Calculated properties

r2SCAN predicts that tetragonal Pd3Pt12Zn in P4/mmm, #123 has a relative change in magnetic moment per unit volumetric strain, (dM/M)/(dV/V) of 8.29 and a modulus of hydrostatic compression of 245 GPa.
r2SCAN gives tetragonal Co4PtGa5 in P4/mmm, #123 a relative change in magnetic moment per unit volumetric strain, (dM/M)/(dV/V) of 1.96 and a modulus of hydrostatic compression of 185 GPa.
r2SCAN gives orthorhombic CePtGa in Pnma, #62 a relative change in magnetic moment per unit volumetric strain, (dM/M)/(dV/V) of 0.81 and a modulus of hydrostatic compression of 99.3 GPa.
r2SCAN predicts that Sc2CoAgSn2 in P3m1 has a relative change in magnetic moment per unit volumetric strain, (dM/M)/(dV/V) of 1.42 and a modulus of hydrostatic compression of 79.4 GPa.
r2SCAN predicts that NiPd4Zn3 in P4/mmm has a relative change in magnetic moment per unit volumetric strain, (dM/M)/(dV/V) of 2.79 and a modulus of hydrostatic compression of 165 GPa.
r2SCAN predicts that tetragonal SmMn2Si2 in I4/mmm, #139 (remark: 4f moments left out) has a relative change in magnetic moment per unit volumetric strain, (dM/M)/(dV/V) of 0.85 and a modulus of hydrostatic compression of 93.6 GPa.
r2SCAN predicts that monoclinic Sc3Zr2Ni2 in C2/m, #12 has a relative change in magnetic moment per unit volumetric strain, (dM/M)/(dV/V) of 2.11 and a modulus of hydrostatic compression of 85.0 GPa.
r2SCAN predicts that orthorhombic LaFe4Si in Cmmm, #65 has a relative change in magnetic moment per unit volumetric strain, (dM/M)/(dV/V) of 0.76 and a modulus of hydrostatic compression of 108 GPa.
r2SCAN predicts that ZrNi2Ir in P4/mmm has a relative change in magnetic moment per unit volumetric strain, (dM/M)/(dV/V) of 7.53 and a modulus of hydrostatic compression of 210 GPa.
r2SCAN+U gives monoclinic cerium tantalate a relative change in magnetic moment per unit volumetric strain, (dM/M)/(dV/V) of 0.07 and a modulus of hydrostatic compression of 141 GPa.
r2SCAN gives tetragonal Mg2ZrSn in P4/mmm, #123 a relative change in magnetic moment per unit volumetric strain, (dM/M)/(dV/V) of 8.66 and a modulus of hydrostatic compression of 72.7 GPa.
r2SCAN gives cubic ScZrNiIr in F-43m, #216 a relative change in magnetic moment per unit volumetric strain, (dM/M)/(dV/V) of 6.00 and a modulus of hydrostatic compression of 158 GPa.
r2SCAN predicts that FeNi6Pt5 in Immm has a relative change in magnetic moment per unit volumetric strain, (dM/M)/(dV/V) of 0.76 and a modulus of hydrostatic compression of 227 GPa.
r2SCAN predicts that tetragonal ordered Sc3In0.75Al0.25 in P4/mmm, #123 has a relative change in magnetic moment per unit volumetric strain, (dM/M)/(dV/V) of 0.21 and a modulus of hydrostatic compression of 65.7 GPa.
r2SCAN predicts that tetragonal VWPd4 in P4/mmm, #123 has a relative change in magnetic moment per unit volumetric strain, (dM/M)/(dV/V) of 1.60 and a modulus of hydrostatic compression of 197 GPa.
r2SCAN predicts that tetragonal BaCa2MgPt in P4/mmm, #123 has a relative change in magnetic moment per unit volumetric strain, (dM/M)/(dV/V) of 0.26 and a modulus of hydrostatic compression of 32.3 GPa.